DFT results

When the HCHO* → CH2* + O* step on the (0001) facet of Ru precovered with 1.3 COD per nm² (1.59 nm² cell, cod: 1,5-cyclooctadiene) is calculated with r2SCAN+rVV10//rev-vdW-DF2 (remark: the same calculation in rev-vdW-DF2 missed its lab check on clean surfaces' barriers; the clean surface's cell may differ in width), the energy of the transition state less that on the clean surface, both relative to the gas is 0.02 eV. When the dissociation of adsorbed CH3CH2I into adsorbed CH2CH2I and H on Rh(111) at an EtCp precoverage of 1.9 nm⁻² (simulation cell of 1.57 nm² in the surface plane) is calculated with r2SCAN+rVV10//rev-vdW-DF2 (remark: the same calculation in rev-vdW-DF2 missed its lab check on clean surfaces' barriers; the barrier may be too high, as the path starts above the reactants' lowest state; only an estimate, as no saddle converged; the slab's lower magnetic state isn't used; a reactant or product has no intact minimum; the clean surface's cell may differ in width; further bonds break past the saddle), the energy of the transition state less that on the clean surface, both relative to the gas is 0.99 eV. When Mo((CH3)3CN)2Cl2* → Mo((CH3)3CN)Cl2* + (CH3)3CN* on Mo(110) with 11.4 O nm⁻² preadsorbed (simulation cell of 1.75 nm² in the surface plane) is calculated with r2SCAN+rVV10//rev-vdW-DF2 (remark: the same calculation in rev-vdW-DF2 missed its lab check on clean surfaces' barriers; the layer has a lower arrangement that the search missed; the layer rearranges into a higher form than its reference, and a lower one may exist; the clean surface was searched harder than the layer), the energy of the transition state less that on the clean surface, both relative to the gas is 4.06 eV.